First-principles data

Q: What does RPBE//rev-vdW-DF2 give for the surface reaction SiH₂Cl₂(ads) → SiHCl₂(ads) + H(ads) on Ni/Si-terminated NiSi(111) initially covered with CO at 8.6 per nm² (1.16 nm² surface supercell) (remark: the barrier may be too high, as the path starts above the reactants' lowest state)?
A: The apparent activation barrier, referenced to the gas-phase reactant is 2.38 eV and the ΔE_TS relative to the clean surface (gas-phase reference for both) is 1.89 eV.

Task: estimate the RPBE//r2SCAN+rVV10 result for the reaction Ba(CO)2* + 2 F* → Ba vacancy + BaF2(CO)2(g) at a top Ba atom (originally bonded to 7 F) on BaF₂(111) surface (surface unit cell of 1.48 nm²) (remark: not checked against measurements; a state may be metastable).
Answer: E_des(etch product) 3.81 eV

Task: estimate the LAK on r2SCAN geometries result for a Ga atom (bonded to 4 O; 3.08 Å from the defect) at an O vacancy with one H 2.0 Å away (charge -1; as H on metal; the missing O was bonded to 1 In and 2 Ga; the metals nearest to the vacant site are Ga at 1.5 Å, In at 1.6 Å, Ga at 2.3 Å, Ga at 3.3 Å and Zn at 3.6 Å) in amorphous multicomponent oxide with In, Ga and Zn cations in a mole ratio of 1:4:1 (remark: such values missed their lab check; a learned potential made the glass; metals trap two of the electrons, and in HSE06 such forms are almost never as stable as charge +1).
Answer: gallium-71 quadrupolar coupling C_Q 20.1 MHz

Task: estimate the r2SCAN+rVV10 result for a 6-atom Mg cluster on bare Si(100), with buckled dimers (p(2×2)) (lowest heaped or upright form) (remark: may include a change of the surface itself; an atom lies within the surface).
Answer: d_min(Mg-Mg) in the cluster 2.90 Å, shortest bond length to surface Si 2.58 Å, Hirshfeld-partitioned net spin moment on the supported cluster 0.6 μB and binding energy of the cluster to the surface, relative to the free cluster in the same frozen geometry (positive if bound) 9.39 eV

Q: What does r2SCAN on r2SCAN+rVV10 geometries give for the reaction Si-N + H2 → Si-H + H-N of one molecule with one Si-N bond in amorphous phase of Hf₂Si₂O₅N₂ (one bond picked for low TS energy, r = 1.71 Å, attacked Si coordination: 2 O + 2 N, leaving N coordination: 1 Si + 3 Hf (84°, 123°, 134° to the bond)) (remark: not checked against measurements; a learned potential made the glass; the search is unsure in glasses with a metal)?
A: The ΔE(free molecule + empty glass → pre-reaction complex) is 0.19 eV.

Q: What does r2SCAN+rVV10 give for the reaction Ge-Se + H2O → Ge-OH + H-Se of one molecule with one Ge-Se bond in amorphous GeSe (at one 2.37 Å bond picked as typical, with the attacked Ge bonded to 2 Se and 2 Ge, and the leaving Se to 2 Ge at an angle of 107° to the bond) (remark: not checked against measurements; a learned potential made the glass; other bonds change too)?
A: The ΔE(free molecule + empty glass → pre-reaction complex) is 0.50 eV.

Task: estimate the DFT-HSE06 result for P on N's site next to interstitial N in wurtzite GaN [P63mc] (charge 0, spin 1/2, about Cs symmetry, nucleus: Ga with 4 N at 1.91 to 1.96 Å, 4.7 Å from the atom with the most spin, mean of 2 alike).
Answer: ⁶⁹Ga quadrupolar coupling constant C_Q 8.03 MHz, EFG asymmetry (V_xx − V_yy)/V_zz 0.74, Voronoi spin population of the atom 0.004 electrons, s-projected spin magnetization within the atom's PAW sphere 0.001 electrons and p-orbital spin population in the atom's PAW sphere 0.003 electrons

Task: estimate the RPBE on r2SCAN+rVV10 geometries result for the Mo(110)/wz-Al₀.₆₇Sc₀.₃₃N(0001)/Mo(110) heterostructure under short-circuit conditions (8 cation planes thick, ordered alloy with zigzag chains of the rarer cation, bcc Mo strained to fit the film, abrupt single-domain model, with W in place of the metal of the electrode's first plane at its top interface, polarized away from the top interface) (remark: the same calculation in HSE06 missed its lab check).
Answer: n-type Schottky barrier with polarisation pointing away from the interface 0.87 eV, conduction-band offset from the electrode Fermi level (P toward the interface) 1.28 eV, p-type Schottky barrier with polarisation pointing away from the interface 2.12 eV and hole barrier height for polarization directed toward the interface 1.72 eV

Q: What does r2SCAN+rVV10//rev-vdW-DF2 give for AlHI* on Al/Cu-terminated η2-CuAl(001), Miller indices in the b < c < a setting (remark: the same calculation in rev-vdW-DF2 missed its lab check)?
A: The formation energy referenced to solid aluminum and HI gas is -2.05 eV.

Task: estimate the r2SCAN+rVV10 result for a shorted capacitor of polar (Pca21) Hf0.5Zr0.5O2 (001) between Mo(110) electrodes (8 cation planes thick, ordered alloy, bcc Mo strained to fit the film, abrupt single-domain model, polarization counted from cubic fluorite, with Pt in place of the metal of the electrode's first plane at its top interface, polarized toward the top interface, at the interface that the polarization points away from) (remark: not checked against measurements; an electrode reconstructed).
Answer: film–electrode spacing, measured from the outermost cations to the first electrode plane 2.83 Å, out-of-plane buckling of the electrode's atomic layer adjacent to the film 0.25 Å, area-normalized Bader charge of the adjacent half-electrode 3.51 e/nm², Bader atomic charge averaged over the film's outermost O atoms -1.24 e and largest outward offset of the film's O from its terminal cation layer 1.51 Å

Q: What does rev-vdW-DF2 give for C49-TiSi₂(021), Si termination, with H in a subsurface interstitial site (axes a < c < b, the most weakly bound atom of an adsorbed layer of 9.8 H atoms/nm² (8 per cell), with the others left on the surface, most stable site up to 2.37 Å deep) (remark: this method missed its lab check on pure metals; the real surface would probably be partly covered by its own adatoms; metastable, as a structure with another adatom moved lies lower)?
A: The ΔE relative to on-surface H is 1.02 eV.

Task: estimate the DFT-r2SCAN result for Ta_Si at the Si core of the vacancy-type Frank partial dislocation in carborundum [P6₃mc, no. 186] (polytype 4H, Burgers vector b = 1/4[0001], line sense ⟨11-20⟩, fault lying in (0001), best core structure located, defects 12.3 Å apart along the core).
Answer: nearest-neighbor distance of Ta at the dislocation core, charge state +1 2.05 Å, Löwdin atomic charge of Ta at the dislocation core (defect charge state +1) 1.27 e, core-centre distance of the minimum-energy site, charge +1 2.0 Å and Voronoi excess volume, before segregation, of its most favourable core site at charge +1 13.7 %